{"compound": "Th₄N₂Bi₂SO", "space_group": "C222", "method": "r2SCAN meta-GGA", "volume [Å³/atom]": 23.5}
{"compound": "Ba2Ag", "space_group": "I4/mmm", "system": "(101) surface, 11.7 Å film", "method": "MACE-MPA-0 (machine-learned potential)", "surface energy [J/m2]": 0.35}
{"compound": "MnGa₆", "space_group": "Cmcm", "system": "substitutional Li on the Ga site (site 2 of 3), substitution level 1/24", "method": "r2SCAN meta-GGA", "remark": "doubtful", "lattice constant a [Å]": 7.602, "lattice constant b [Å]": 6.658, "lattice constant c [Å]": 8.985, "mean distance from the doped site to its 11 nearest neighbours [Å]": 2.785, "change in volume per atom [%]": 5.312}
{"compound": "ScNb₂O₆", "space_group": "P2₁/c", "method": "r2SCAN meta-GGA", "formation energy [eV/atom]": -3.13}
{"compound": "Ti₅NbRu₆", "space_group": "Immm", "method": "r2SCAN+SOC", "density of states within about 0.4 eV of the Fermi level [states/eV per atom]": 0.402}
{"compound": "In₃Al₂PSb₄", "space_group": "R3m", "system": "substitutional As on the Sb site (site 2 of 4), substitution level 1/16", "method": "HSE06 hybrid DFT", "theoretical widest gap near the Fermi level [eV]": 0.328, "theoretical gap between filled and empty levels [eV]": 0.328}
{"compound": "LiH3Se2O6", "space_group": "Pc", "system": "neutral O vacancy (site 4 of 6), 48-atom cell", "measured": "undoped LiH3Se2O6 (Pc): optical gap 4.9 eV (single crystal, 293 K, optical absorption edge)", "method": "HSE06 hybrid DFT", "theoretical widest gap near the Fermi level [eV]": 5.638, "theoretical gap between filled and empty levels [eV]": 5.638}
{"compound": "Si₈Ge₃C₃Sn₂", "space_group": "Pm", "method": "r2SCAN meta-GGA", "volume [Å³/atom]": 17.9}
{"compound": "YRhInGa₄", "space_group": "P4/mmm", "method": "r2SCAN meta-GGA", "density of states within about 0.4 eV of the Fermi level [states/eV per atom]": 0.277}
{"compound": "TiPd₃Zn₂", "space_group": "P4/mmm", "method": "r2SCAN meta-GGA", "density of states within about 0.2 eV of the Fermi level [states/eV per atom]": 0.381, "spin polarisation near the Fermi level [%]": 21.39, "largest spin moment on one atom [μB]": 0.668}
{"compound": "Zr₅Se₄", "space_group": "I4/m", "method": "r2SCAN+SOC", "density of states within about 0.2 eV of the Fermi level [states/eV per atom]": 0.627}
{"compound": "Mn₂CoO₆", "system": "nanosheet", "method": "HSE06 hybrid DFT", "ionization potential [eV]": 9.57}
{"compound": "HfZrNi2Ge4", "space_group": "P4mm", "system": "Y substituting for Zr, 1 in 4", "method": "optB88-vdW", "density of states within about 0.4 eV of the Fermi level [states/eV per atom]": 0.609}
{"compound": "Mg₄La₂PtAg (110) surface", "space_group": "Amm2", "system": "slab thickness = 9.7 Å", "method": "SCAN+rVV10", "density of states within about 0.2 eV of the Fermi level [states/eV per atom]": 0.711}
{"compound": "Hf3Ti2S2Se8", "space_group": "C2/m", "system": "sheet, 2 layers", "method": "HSE06+D3(BJ)", "remark": "doubtful: this k-mesh is coarse for a metal", "ionization potential [eV]": 5.93}
{"compound": "SrH₄N₂ (001) surface", "space_group": "I4₁/amd", "system": "slab thickness = 10.9 Å", "method": "HSE06 hybrid DFT", "theoretical band gap [eV]": 3.40}
{"compound": "Cs2Na3LiAs2", "space_group": "Pm", "system": "neutral Cs vacancy (site 2 of 2), 32-atom cell", "method": "DD-r2SCANH", "remark": "doubtful", "net spin moment of the cell [μB]": 1}
{"compound": "Sc2RuSn", "space_group": "P4/mmm", "system": "(110) surface, 4.5 Å film", "method": "HSE03", "density of states within about 0.2 eV of the Fermi level [states/eV per atom]": 0.620}
{"compound": "Ba₂As", "space_group": "I4/mmm", "method": "HSE06 hybrid DFT", "theoretical band gap [eV]": 0.00}
{"compound": "CdGa₄O₇", "space_group": "C2/c", "system": "substitutional Hg on the Ga site (site 2 of 2), substitution level 1/8", "method": "r2SCAN+rVV10", "substitution energy [eV]": 6.31}
{"compound": "Zr2WGe2", "space_group": "P4/mbm", "system": "(100) surface, 13.6 Å film", "method": "r2SCAN+SOC", "density of states within about 0.2 eV of the Fermi level [states/eV per atom]": 0.586}
{"compound": "YbAgIn2", "space_group": "Cmcm", "method": "GGA-PBEsol", "volume [Å³/atom]": 22.8}
{"compound": "Ag₆SnBi", "space_group": "P4/mmm", "method": "GGA-PBEsol", "density of states within about 0.4 eV of the Fermi level [states/eV per atom]": 0.276}
{"compound": "AuCuNi₃Sn₂ (010) surface", "space_group": "Cm", "system": "slab thickness = 3.9 Å", "method": "r2SCAN meta-GGA", "mean distance to the nearest neighbour [Å]": 2.425, "distance between the film's outermost nuclei [Å]": 2.551, "shortest distance between two atoms [Å]": 2.347}